Computed values

GaN, complex of Be at the Ga position and Mn at the Ga position (Be_{Ga}–Mn_{Ga}), charge +1, spin 1, about Cs symmetry, nucleus: Mn with 4 N at 1.72 to 1.84 Å, part of the defect and with the most spin
functional: r2SCAN on HSE06 geometries
remark: transition-metal guests' couplings missed their lab check; the orbital term is left out, and may be large
isotropic ⁵⁵Mn hyperfine coupling a: -61.3 MHz
axial ⁵⁵Mn hyperfine coupling b (A∥ = a + 2b): -23.9 MHz

MgO, Mn at the Mg position (Mn_{Mg}), charge +2, spin 3/2, about Oh symmetry, nucleus: Mn with 6 O at 1.93 Å, part of the defect and with the most spin
functional: hybrid DFT (HSE06)
remark: transition-metal guests' couplings missed their lab check; the orbital term is left out, and may be large
isotropic ⁵⁵Mn hyperfine coupling a: -122 MHz
axial ⁵⁵Mn hyperfine coupling b (A∥ = a + 2b): 0.00 MHz

hexagonal La2O3 [P-3m1], Mn on La's site, charge 0, spin 2, about C1 symmetry, nucleus: Mn with 4 O at 1.89 to 1.93 Å, part of the defect and with the most spin
functional: DD-PBE0 on HSE06 geometries
remark: transition-metal guests' couplings missed their lab check; the orbital term is left out, and may be large
isotropic ⁵⁵Mn hyperfine coupling a: 3.69 MHz
axial ⁵⁵Mn hyperfine coupling b (A∥ = a + 2b): 24.1 MHz

Ge, interstitial Mn (Mnᵢ), at the measured lattice, charge +1, spin 2, about C3v symmetry, nucleus: Mn with 10 Ge at 2.46 to 2.89 Å, part of the defect and with the most spin
functional: r2SCAN on HSE06 geometries
remark: transition-metal guests' couplings missed their lab check; the orbital term is left out, and may be large
isotropic ⁵⁵Mn hyperfine coupling a: -59.3 MHz
axial ⁵⁵Mn hyperfine coupling b (A∥ = a + 2b): -13.3 MHz